Computed values

[r²SCAN] face-centered cubic rhodium metal, Pt_Rh (remark: the same calculation in PBEsol missed its lab check): isotropic principal value of the elastic dipole (positive if it expands the crystal) = 2.7 eV
[GGA-PBEsol] face-centered cubic iridium, Y_Ir (remark: this method missed its lab check): isotropic principal value of the elastic dipole (positive if it expands the crystal) = 18.1 eV
[GGA-PBEsol] zincblende SiGe (F-43m, no. 216), Ar_i, an ordered alloy, in the lowest form on its migration path (remark: not checked against measurements): isotropic principal value of the elastic dipole (positive if it expands the crystal) (charge 0) = 12.9 eV
[DD-r²SCAN] diamond cubic Si (Fd-3m), S on Si's site, in its lowest form at each charge: isotropic principal value of the elastic dipole (positive if it expands the crystal) (charge +1, Fermi level at the valence band top) = 0.0 eV
[r²SCAN] L12 Al3Sc (Pm-3m), Mn on Sc's site (remark: not checked against measurements): isotropic principal value of the elastic dipole (positive if it expands the crystal) = -3.8 eV
[DD-r²SCAN] ZB indium phosphide, Si_In, in its lowest form at each charge: isotropic principal value of the elastic dipole (positive if it expands the crystal) (charge +1, Fermi level at the valence band top) = -6.9 eV
[DD-r²SCAN] cubic magnesium oxide (MgO) (Fm-3m, no. 225), Ge_Mg, in its lowest form at each charge (remark: not checked against measurements): isotropic principal value of the elastic dipole (positive if it expands the crystal) (charge +2, Fermi level at the valence band top) = 0.8 eV
[r²SCAN] wurtzite ZnO (P63mc), Co on Zn's site, in its lowest form at each charge (remark: not checked against measurements): isotropic principal value of the elastic dipole (positive if it expands the crystal) (charge 0) = 0.0 eV
[GGA-PBEsol] fcc gold, Y_Au (remark: this method missed its lab check): isotropic principal value of the elastic dipole (positive if it expands the crystal) = 8.5 eV
[GGA-PBEsol] rocksalt titanium carbide (Fm-3m, no. 225), B_C (remark: not checked against measurements): isotropic principal value of the elastic dipole (positive if it expands the crystal) = 3.8 eV
[GGA-PBEsol] osbornite (titanium nitride), P_Ti (remark: not checked against measurements): isotropic principal value of the elastic dipole (positive if it expands the crystal) = -3.5 eV
[r²SCAN] BN (F-43m), Fe on B's site, in its lowest form at each charge (remark: not checked against measurements): isotropic principal value of the elastic dipole (positive if it expands the crystal) (charge +1, Fermi level at the valence band top) = 18.7 eV
[GGA-PBEsol] fluorite-type cobalt disilicide (Fm-3m, no. 225), Co_Si (remark: not checked against measurements): isotropic principal value of the elastic dipole (positive if it expands the crystal) = -1.0 eV
[r²SCAN] Cu (Fm-3m), interstitial H, in the lowest form on its migration path (remark: the same calculation in PBEsol missed its lab check): isotropic principal value of the elastic dipole (positive if it expands the crystal) = 2.6 eV
[RPBE] B2 nickel monoaluminide (Pm-3m, no. 221), Co_Ni (remark: not checked against measurements): isotropic principal value of the elastic dipole (positive if it expands the crystal) = -0.9 eV
[RPBE] Ni (Fm-3m), Au on Ni's site (remark: this method missed its lab check): isotropic principal value of the elastic dipole (positive if it expands the crystal) = 8.8 eV